- Pt(CH2CHCH)(ads) → Pt(ads) + CH2CHCH(ads) on Pt(111): optB88-vdW//rev-vdW-DF2 (remark: this method puts whole depositions too far uphill) reaction energy (each species adsorbed separately) 0.27 eV
- clean GaN(10-10), reaction N2H4(g) → NH2* + NH2* (dissociative adsorption; NH2 goes to the Ga atom and NH2 to the N atom) at two bonded surface atoms (bare Ga and bare N), 1.32 nm² cell: r2SCAN+rVV10 zero-point correction to the adsorption energy before reaction 0.09 eV, zero-point correction to the reaction energy (from the separated reactants to the product) 0.00 eV
- Ga on As's site near the interface of pseudomorphic In0.5Ga0.5As on InP(001), 3.8 Å into the In0.5Ga0.5As from interface 1, at a site bonded to 2 Ga + 2 In: HSE06 (remark: one site in one model) net spin moment (charge state 0) 0.00 μB, length of the Ga atom's shortest bond, to Ga (charge state 0) 2.416 Å, intrinsic atomic orbital (IAO) charge of the Ga atom (charge state 0) -0.17 e
- monoclinic gallium sesquioxide, complex formed by F incorporated on the O sublattice and Li incorporated on the Ga sublattice, charge 0, spin 1/2, on the Ga site with 4 O at a mean 1.84 Å and the O site with 3 Ga at a mean 1.91 Å, about C1 symmetry, nucleus: Ga with 4 O at 1.83 to 1.86 Å, 3.33 Å from the atom with the most spin: r2SCAN on HSE06 geometries quadrupole coupling eQVzz/h of ⁶⁹Ga 15.7 MHz, net spin on the atom (in its Voronoi cell) -0.002 electrons
- amorphous Ga-Zn-O with Ga:Zn = 2:1, O atom (bonded to 2 Ga and 1 Zn; 3.00 Å from the defect) at an O vacancy with one H 4.1 Å away (charge -1; as H on metal; the missing O was bonded to 2 Ga and 1 Zn; the metals nearest to the vacant site are Zn at 1.3 Å, Ga at 1.4 Å, Ga at 2.5 Å, Ga at 3.3 Å and Ga at 3.7 Å): r²SCAN (remark: not checked against measurements; a learned potential made the glass; metals trap two of the electrons; includes a lasting rearrangement of the glass; without the cell's charged background, about 0.2 eV higher per unit of positive charge; with the core hole its sign may differ) initial-state O 1s binding-energy shift (relative to its element's mean in the defect-free film) -0.04 eV, initial-state O 1s binding-energy shift (relative to the same atom without the defect) -0.03 eV
- the reaction AlHI2* → AlHI* + I* on Al-terminated D023-ZrAl3(110): rev-vdW-DF2 (remark: this method puts whole depositions too far uphill) reaction energy (each species adsorbed separately) 0.12 eV
- zinc-blende Si0.5Ge0.5, Ni incorporated on the Si sublattice, an ordered alloy, charge -1, spin 1/2, about Cs symmetry, nucleus: Si with 4 Ge at 2.40 to 2.43 Å, 3.96 Å from the atom with the most spin, mean of 2 alike: PBEsol on HSE06 geometries (remark: not the lowest state that a search found; not HSE06's ground state) net spin on the atom (in its Voronoi cell) 0.004 electrons
- C diffusion along the (20-21)[1-210] symmetric tilt grain boundary in hcp Ru: RPBE (remark: the same calculation in r2SCAN missed its lab check) activation energy including any defect formation (along [1-210]) 0.84 eV, activation energy including any defect formation (along [10-1-4]) 2.40 eV, activation energy in the easiest direction minus the bulk's -0.56 eV, activation energy in the easiest direction minus the bulk's, plus the segregation energy -1.70 eV